Task: estimate the AM05 result for a neutral Sb vacancy (VSb) in CsLi2Sb (space group Pmmn) (supercell of 32 atoms) (remark: doubtful: the moment doesn't fit the electron count, so bands are partly filled on this k-mesh).
Answer: net spin moment of the cell 0.625 μB and largest spin moment on one atom 0.058 μB

Task: estimate the r2SCAN meta-GGA result for Re at the Mn position (ReMn) in Ca3Mn2O7 (space group Cmc21) (1 in every 8 substituted) (remark: not the ground state; doubtful: the moment doesn't fit the electron count, so bands are partly filled on this k-mesh).
Answer: net spin moment of the cell 23.78 μB and largest spin moment on one atom 2.921 μB

Task: estimate the Hartree-Fock result for Pb at the Al position (PbAl) in 2H delafossite CuAlO2 (12.5% Pb-doped) (remark: doubtful).
Answer: net spin moment of the cell 0.500 μB and largest spin moment on one atom 0.198 μB

Q: What does GGA-PBEsol give for neutral Li on the Ni site (LiNi) in Li3SbNi2O6 (space group C2/m) (supercell of 36 atoms)?
A: The net spin moment of the cell is 9 μB and the largest spin moment on one atom is 1.480 μB.